{"compound": "non-crystalline Al2O3 carrying 7.2 OH per nm² of surface", "system": "surface Al atom (bonded to 4 O, and to Cl of the adsorbate; 1.5 Å below the adsorbate-free surface's top heavy atom) beside reacted SiHCl3 (split into Cl2H2OSi (with OH from the slab, with no bond to the surface) and Cl (on Al)), coverage 0.90 per nm²", "method": "HSE06 ΔSCF on r2SCAN+rVV10 geometries", "remark": "its lab check passed, but had no case like this; one small patch, and a learned potential made the glass; the surface is metastable, as it has a lower form; its calibration, in a metal, may not carry over; other products may be lower", "binding energy Eb of the aluminum 2p3/2 level with respect to the vacuum level of the surface without adsorbates (calibrated to one measured line) [eV]": 79.26}
{"compound": "RuAl (ruthenium aluminide)", "space_group": "Pm-3m, #221", "system": "unsupported 2.95-nm-thick nanosheet with (110) faces, made, 14 atomic layers, with 7.9 O atoms/nm² adsorbed in an ordered layer on the top face", "method": "RPBE on rescaled r2SCAN geometries", "remark": "not checked against measurements", "surface binding energy per adsorbed O atom with respect to ½ O2 (negative if favourable, not ZPE-corrected) [eV]": -2.79}